First-principles data

Calculations on monoclinic Hg2Se5 in C2, monoclinic with r2SCAN+rVV10 yield a theoretical density of 7.15 g/cc, a formation energy ΔE_cp relative to the most competing phases of 40 meV/atom and a cohesive energy (E_coh) of 2.25 eV atom⁻¹.
With PBEsol, we obtain for InSnF6 in R-3 a theoretical density of 3.97 g/cc, a formation energy ΔE_cp relative to the most competing phases of 80 meV/atom and a N(E_F) of 0.17 per eV per atom.